DFT results

Q: What does DD-PBE0 on HSE06 geometries give for Mn on Ga's site in zinc-blende GaAs [F-43m] (charge 0, spin 2, about C3v symmetry, nucleus: As with 3 Ga at 2.43 to 2.44 Å and 1 Mn at 2.50 Å, 2.5 Å from the atom with the most spin, mean of 3 alike)?
A: The quadrupole coupling constant e²qQ/h of ⁷⁵As is -80.5 MHz and the site spin magnetisation (Voronoi-cell integration) is -0.007 electrons.

Task: estimate the rev-vdW-DF2 result for an ordered monolayer of the carboxylic acid C12H22O2 (R-COOH → RCOO* + H*, R = undec-10-enyl, H* on a surface anion) on pristine m-HfO$_{2}$(001) (Γ = 2.53 molecules nm⁻², 2/cell) (remark: includes a rearrangement of the surface).
Answer: number of gauche defects in the tails 0 per cell, average number of molecule–surface bonds 2 per molecule and average O–Hf bond length (molecule–surface) 2.19 Å

Q: What does DFT (r2SCAN) give for a Ga atom (bonded to 4 O; 3.85 Å from the defect) at interstitial H (charge -1; as a hydroxyl; nearest metals Zn at 2.4 Å, Zn at 2.5 Å, Ga at 2.6 Å, Zn at 2.7 Å and Ga at 2.9 Å) in amorphous Ga-Zn oxide (Ga:Zn = 1:1) (remark: such values missed their lab check; a learned potential made the glass; metals trap two of the electrons)?
A: The C_Q(⁷¹Ga) is 14.0 MHz and the η$_{Q}$ is 0.53.

Task: estimate the PBEsol ΔSCF on r²SCAN+rVV10 geometries result for a Cl atom (bonded to B) of intact adsorbed BCl3 on AlN(0001) with 75% F coverage relative to the top-layer Al sites (adsorption density 1.00 nm⁻²) (remark: not checked against measurements; the slab has an unscreened polarization field; a bond of the surface opens).
Answer: ΔBE(Cl 2p3/2) vs. Cl bonded to B in BCl$_{3}$(g) -0.94 eV